Computed values

Formula	System	Method	Remark	log10 kf(200 °C) in s⁻¹	log10 kf(300 °C) in s⁻¹	log10 kf(400 °C) in s⁻¹
the reaction CoCl2* → CoCl* + Cl* on Co/Si-terminated CoSi(100) precovered with 13.7 Si per nm²	1.17 nm² cell	harmonic transition-state theory on optB88-vdW//rev-vdW-DF2	the same calculation in rev-vdW-DF2 missed its lab check on clean surfaces' barriers; it may split as it lands; the saddle has no imaginary mode on a rigid slab	12.4	12.4	12.5